Simulation summary

Zn₂Ga₄O₇F in R3m, no. 160 by r2SCAN -> K0 168 GPa
Cu2AlO3 in Pmmn by r2SCAN+U+rVV10 -> K0 122 GPa